Simulation summary

* In<sub>4</sub>Cu<sub>4</sub>Pb<sub>5</sub>Mg (space group C2/m, No. 12): PET-OMat-S (machine-learned potential) (remark: doubtful: the cell and its end members may not have kept one structure) mixing enthalpy with respect to Cmmm Mg<sub>3</sub>Cu<sub>2</sub>In<sub>2</sub> and Cmmm Pb<sub>3</sub>Cu<sub>2</sub>In<sub>2</sub> -8.135 meV/atom